Mn5Ir (P-62m), (10-10) surface, 3.8 Å film by r²SCAN (remark: doubtful) -> net spin moment 2.04 μB/atom
GdAu2Si2 (I4/mmm) by HSE -> net spin moment 1.41 μB/atom